DFT results

* Au<sub>5</sub>Ag<sub>4</sub>Ge(101) slab in P4/mmm, #123, 5.7 Å film: r²SCAN mean density of states in a window of roughly ±0.2 eV centred on E<sub>F</sub> 0.262 states/eV per atom
* ZnTeMoO6 in P21212, Ta substituting for Mo, 1 in 4: rVV10 total spin moment per cell 0.941 μB, largest single-site spin moment (m<sub>max</sub>) 0.192 μB
* Sr<sub>2</sub>AgCu<sub>3</sub>As<sub>4</sub> in C222, #21: DFT-LDA mean density of states in a window of roughly ±0.4 eV centred on E<sub>F</sub> 0.340 states/eV per atom
* Sn₂SSeTe₂ in #12, neutral point defect S_{Sn} (next to 2 Se and 4 Te), simulation box of 36 atoms: r2SCAN+SOC mean density of states in a window of roughly ±0.4 eV centred on E<sub>F</sub> 0.218 states/eV per atom
* Zr<sub>2</sub>TiN(010) slab in Immm, #71, 4.1 Å film: HSE (remark: doubtful: it includes the strain energy of another functional's geometry) surface energy σ 1.89 J/m^2
* TiFe<sub>3</sub>C in Pm-3m, #221, point defect W<sub>Ti</sub>, 1 in 8: PET-OMat-S (machine-learned potential) substitutional energy 1.28 eV
* trirutile Ta<sub>2</sub>VO<sub>6</sub>, point defect Ge<sub>O</sub> (site 1 of 2), 1 in 24: OFR2 (remark: not the ground state) total spin moment per cell 12 μB, largest single-site spin moment (m<sub>max</sub>) 2.443 μB
* In<sub>2</sub>Ga<sub>3</sub>AsSb<sub>4</sub> in Cm, #8, point defect Sb<sub>Ga</sub><sup>0</sup> (site 2 of 3), 30-atom cell, from the pure elements: r²SCAN E<sub>f</sub> 1.89 eV
* Sc<sub>3</sub>Pt<sub>7</sub>Si<sub>4</sub> in P-1, #2, point defect Vac<sub>Pt</sub><sup>0</sup> (next to 5 Pt, 4 Sc and 3 Si), 28-atom cell, from the pure elements: r²SCAN E<sub>f</sub> 2.12 eV
* ZrF<sub>4</sub>, nanosheet: HSEsol computed maximum gap around the Fermi energy 7.905 eV, computed energy separation between the highest filled and lowest empty states 7.905 eV
* SrH<sub>4</sub>O<sub>2</sub>Cl<sub>2</sub> in C2/c, #15, point defect Br<sub>Cl</sub>, 1 in 8: DFT-LDA (remark: doubtful: it includes the strain energy of another functional's geometry) substitutional energy 0.45 eV
* BaAu2Ga2 in I4/mmm, Ag substituting for Au, 1 in 10: HSE12s mean density of states in a window of roughly ±0.4 eV centred on E<sub>F</sub> 0.462 states/eV per atom